Computed values

compound	space group	case	method	distance between the Be-O neighbours that the load stretches most (at 0% tensile strain) [Å]	distance between the Be-O neighbours that the load stretches most (at 1% tensile strain) [Å]	distance between the Be-O neighbours that the load stretches most (at 2.5% tensile strain) [Å]	distance between the Be-O neighbours that the load stretches most (at 5% tensile strain) [Å]	distance between the Be-O neighbours that the load stretches most (at 7.5% tensile strain) [Å]	distance between the Be-O neighbours that the load stretches most (at 10% tensile strain) [Å]
hexagonal beryllium monoxide	No. 186	wurtzite phase, under uniaxial tensile stress in the [10-10] direction	DFT-r2SCAN	1.645	1.654	1.670	1.700	1.735	1.777